DFT results

Q: What does r2SCAN+rVV10 give for the reaction N-H* + B(OiPr)3 → N-B(OiPr)2* + iPrOH (first ligand exchange) on β-Si<sub>3</sub>N<sub>4</sub>(0001) surface with 6.0 NH<sub>2</sub>/nm² and 6.0 NH/nm² (1.50 nm² cell) (remark: charges from the smooth valence density)?
A: The net Bader charge of the reacting N at the TS is -1.89 e, the net Bader charge of the reacting H at the TS is 0.56 e, the net Bader charge of the reacting B at the TS is 2.36 e and the net Bader charge of the reacting O at the TS is -1.26 e.